First-principles data

Ti2SnS4 (C2/m) by r2SCAN meta-GGA → ħω_p (intraband, unscreened) 2.99 eV, lowest principal unscreened plasma frequency 2.06 eV, energy of the lowest plasmon mode 19.50 eV, α_s (opaque sample) 60 %, luminous transmittance of a 10 nm thick film 46 %, bandwidth of hyperbolic dispersion 0.00 eV
NiPdAl2 (P4/mmm) by r2SCAN meta-GGA → small-sphere absorption in water over the 400–700 nm range 21 μm²/μm³, small-sphere absorption in water over the 700–1350 nm range 6.9 μm²/μm³
CrO(PO4) (P-1) by r²SCAN+U → V/N 11.8 A^3/atom
Ca8AgGa2 (C2/m) by r2SCAN meta-GGA → real relative permittivity (n² − k²) at 633 nm -5.1, absorptive part ε_2 of the complex permittivity for 633 nm light 11